MACE-MPA-0 (machine-learned potential) gives FeCo2Ni9 [P4/mmm] (at a pressure of 4 GPa) an elastic constant C44 of 149.7 GPa, a Poisson's ratio (Hill average) of 0.297, a longitudinal speed of sound in a polycrystal of 6.607 km/s, a transverse speed of sound in a polycrystal of 3.553 km/s and an elastic Debye temperature of 533.6 K.
PET-OMat-S (machine-learned potential) gives ZrRuMnAl [F-43m] (-0.8% uniaxial strain along [001]) a volume of 15.2 Å³ per atom.
PBEsol gives Ca3MgS4 [Cmmm] a volume of 21.2 Å³ per atom.
SevenNet-l3i5 (machine-learned potential) predicts that Ag8Co [I4/mmm] (remark: not the ground state) has a lowest optical phonon at the zone centre (negative if imaginary) of 86.82 cm⁻¹.